Computed values

[B2GP-PLYP-D3(BJ)//ωB97X-D3(BJ)] gas-phase dissociative ionization e⁻ + Nb(NtBu)H → NbH⁺ + NtBu + 2 e⁻ (remark: not checked against measurements): thermochemical threshold energy at 0 K = 12.72 eV
[r2SCAN+rVV10] polar orthorhombic HfO2 (space group 29) with cation-site Pb at 6.25% and compensating O vacancies on 3.12% of the O sublattice, stress-free, one SQS (Hf30Pb2O62), homogeneous switching, polar layers become spacers and spacers become polar (remark: not checked against measurements): switching barrier = 84.8 meV per formula unit, energy of the reversed state relative to the start, with the dopants left in place = 58.4 meV per formula unit, spontaneous polarization (half the charge switched along c) = 47.6 μC/cm²
[optB88-vdW//rev-vdW-DF2] the reaction SiH* → H* + Si* on Si-terminated NbSi2(10-12) (remark: the same calculation in rev-vdW-DF2 missed its lab check): activation barrier from the adsorbed reactant = 0.79 eV
[ωB97M-V//ωB97X-D3(BJ)] dissociative electron capture by gaseous SiH2FI to give SiH2I⁻ and atomic fluorine (remark: not checked against measurements): thermochemical threshold energy at 0 K = 4.17 eV
[r2SCAN+rVV10] sphalerite-structure AlN:(Zn,Ta) with 4.17 at.% Zn and 2.08 at.% Ta relative to all cations, σ = 0, single SQS configuration, Al45Zn2TaN48: effective coordination number of Al = 4.0, mean bond length of Al = 1.890 Å, effective coordination number of Ta = 4.0, mean bond length of Ta = 1.937 Å, effective coordination number of Zn = 4.0, mean bond length of Zn = 2.017 Å
[harmonic transition-state theory on rev-vdW-DF2] Al(CH3)2* + TiBr4* → Al(CH3)2Br* + TiBr3* on Al3Ti(110) (Al termination) (remark: this method missed its lab check on barriers; the program warned about an electronic state; further bonds break past the saddle): log10 of the forward rate constant in s⁻¹ (200 °C, per site at unit coverages) = 8.6, log10 of the forward rate constant in s⁻¹ (300 °C, per site at unit coverages) = 9.2, log10 of the forward rate constant in s⁻¹ (400 °C, per site at unit coverages) = 9.6
[PBE0-D3(BJ)] gas-phase reaction Y(OH)3 → Y(OH)2 + OH: Y-O distance to the leaving ligand in the reactant = 2.023 Å, total Wiberg-Mayer bond order to the leaving ligand = 0.91, relaxed force constant of the bond that breaks = 301 N/m, Bader charge on the leaving ligand in the reactant = -0.76 e, electronic dissociation energy to unrelaxed fragments = 510 kJ/mol
[DFT (LDA)] zb-Al0.75Sc0.25N:Gd with Gd on 12.5% of cation sites, σ = 0, single SQS configuration, Al30Sc12Gd6N48 (remark: not checked against measurements): lattice constant a = 4.564 Å